{"formula": "MgSnO₂", "sg": "Pm", "case": "In_Mg center (site 2 of 3), 1 in 6", "xc": "PBEsol+D3(BJ)", "remark": "doubtful: it includes the strain energy of another functional's geometry", "substitution energy [eV]": 3.42}
{"formula": "ZnAl₂O₄ spinel", "sg": "Fd3̄m", "case": "In_Al center, 1 in 8", "xc": "r2SCAN", "substitution energy [eV]": 4.82}
{"formula": "GeSi₂N₄", "sg": "R3m", "case": "O_N center (site 3 of 4), 1 in 16", "xc": "PBE", "substitution energy [eV]": -0.48}
{"formula": "In₃Al₃SbP₂As₃", "sg": "P31m", "case": "Zn_Al center, 1 in 9", "xc": "r²SCAN+SOC", "remark": "doubtful: it includes the strain energy of another functional's geometry", "substitution energy [eV]": 1.03}
{"formula": "SbBr₃", "sg": "R3̄", "case": "Cd_Sb center, 1 in 8", "xc": "r²SCAN+D3(BJ)", "substitution energy [eV]": -0.10}
{"formula": "BeZn₃S₄", "sg": "P3m1", "case": "Cl_S center (site 2 of 4), 1 in 16", "xc": "PBEsol", "remark": "doubtful: the cell, or its vacuum, may be too small for this result", "substitution energy [eV]": 1.49}
{"formula": "TiTaCN", "sg": "R3m", "case": "Bi_Ti center, 1 in 13", "xc": "PBEsol", "substitution energy [eV]": 8.61}
{"formula": "SrAg4AsSb", "sg": "R3m", "case": "Si substituting for As, 1 in 4", "xc": "MS2", "remark": "doubtful: it includes the strain energy of another functional's geometry", "substitution energy [eV]": 1.02}
{"formula": "Sr₂H₃I", "sg": "P3̄m1", "case": "Se_I center, 1 in 4", "xc": "RPBE", "remark": "doubtful: it includes the strain energy of another functional's geometry", "substitution energy [eV]": 1.00}
{"formula": "SnCuO₂", "sg": "P4mm", "case": "In_Cu center, 1 in 8", "xc": "r2SCAN", "remark": "doubtful: it includes the strain energy of another functional's geometry", "substitution energy [eV]": -1.99}
{"formula": "InGa₂Al₃As₆", "sg": "Pm", "case": "Zn_Ga center (site 1 of 2), 1 in 4", "xc": "RPBE+D3", "remark": "doubtful: it includes the strain energy of another functional's geometry", "substitution energy [eV]": 0.74}
{"formula": "CaCl₂", "sg": "R3̄m", "case": "Se_Cl center, 1 in 32", "xc": "r²SCAN+D3(BJ)", "substitution energy [eV]": 3.74}
{"formula": "In₂AlAs₃", "sg": "P3m1", "case": "Si_As center (site 5 of 6), 1 in 24", "xc": "PET-OMat-S (machine-learned potential)", "substitution energy [eV]": 1.31}
{"formula": "KLuS₂", "sg": "C2/m", "case": "Bi_S center, under -1.5% of biaxial strain in the (10-10) plane, 1 in 18", "xc": "PBEsol", "substitution energy [eV]": 4.69}
{"formula": "TiWN₂", "sg": "P6̄m2", "case": "Bi_W center, 1 in 9", "xc": "PBEsol", "substitution energy [eV]": 7.26}
{"formula": "ordered Ga₀.₇₅Al₀.₂₅Sb", "sg": "Pm", "case": "In_Al center (site 1 of 2), 1 in 4", "xc": "MACE-MPA-0 (machine-learned potential)", "substitution energy [eV]": 0.16}
{"formula": "PdTiMoS₆", "sg": "Cm", "case": "Se_S center (site 1 of 6), 1 in 30", "xc": "optB88-vdW", "remark": "doubtful: it includes the strain energy of another functional's geometry", "substitution energy [eV]": 0.45}
{"formula": "AlB2-type YB₂", "case": "Zr_Y center, 1 in 8", "xc": "PBEsol", "substitution energy [eV]": -1.12}
{"formula": "Ga4Al4As3Sb5", "sg": "P1", "case": "Zn substituting for Ga (site 1 of 4), 1 in 8", "xc": "PET-OMAD-S (machine-learned potential)", "substitution energy [eV]": 0.32}
{"formula": "zinc-blende GaN", "case": "Ge_Ga center, 1 in 16", "xc": "PBEsol", "remark": "doubtful", "substitution energy [eV]": 1.95}
{"formula": "B1 LiCl", "case": "Zn_Li center, 1 in 27", "xc": "r2SCAN", "substitution energy [eV]": 4.11}
{"formula": "TaMoS3Se", "sg": "P3m1", "case": "P substituting for S (site 1 of 3), 1 in 12", "xc": "r2SCAN", "remark": "doubtful: it includes the strain energy of another functional's geometry", "substitution energy [eV]": 2.10}
{"formula": "CoNiO₂", "sg": "R3̄m", "case": "Cl_O center, 1 in 14", "xc": "PBE", "substitution energy [eV]": 2.34}
{"formula": "Ti₂Pt₂SiGe", "sg": "P4̄m2", "case": "Ir_Pt center, 1 in 8", "xc": "r²SCAN+rVV10", "remark": "doubtful: it includes the strain energy of another functional's geometry", "substitution energy [eV]": 0.65}